compound & symmetry & system & functional & result \\
\hline
CsCl-type AlPd & - & - & DFT (PBEsol) & elastic tensor component C$_{44}$ 89.22 GPa; Poisson's ratio from the Hill-averaged bulk and shear moduli 0.354; longitudinal wave speed c$_L$ in a polycrystal 5.588 km/s; S-wave velocity of the polycrystalline material 2.658 km/s; Debye temperature from elastic wave velocities 368.5 K \\
GeGaBiSe & P3m1 & - & rev-vdW-DF2 & elastic tensor component C$_{44}$ 16.77 GPa; Poisson's ratio from the Hill-averaged bulk and shear moduli 0.269 \\
LaCoAl6 & P4/mmm & on the lattice of LaCoGa6 & PET-OMat-S (machine-learned potential) & elastic tensor component C$_{44}$ 57.46 GPa; Poisson's ratio from the Hill-averaged bulk and shear moduli 0.240; longitudinal wave speed c$_L$ in a polycrystal 6.256 km/s; S-wave velocity of the polycrystalline material 3.660 km/s; Debye temperature from elastic wave velocities 456.1 K \\
Ag$_2$LiPSe$_4$ & I$\bar{4}$ & - & PET-MAD-S 1.6 (machine-learned potential) & elastic tensor component C$_{44}$ 15.99 GPa; Poisson's ratio from the Hill-averaged bulk and shear moduli 0.359; longitudinal wave speed c$_L$ in a polycrystal 3.451 km/s; S-wave velocity of the polycrystalline material 1.618 km/s; Debye temperature from elastic wave velocities 187.6 K \\